DFT results

| Crystal | Symmetry | System | Theory | Remark | Result |
|---|---|---|---|---|---|
| ordered MgS0.25Se0.5Te0.25 | C222, No. 21 | C222 order | BLYP | doubtful: it includes the strain energy of another functional's geometry | energy per atom referenced to the P-4m2 atomic arrangement -3.692 meV atom⁻¹ |
| C14H14N4O6 | P-1, No. 2 | at 2 GPa | LDA | - | computed E_gap 1.9 eV |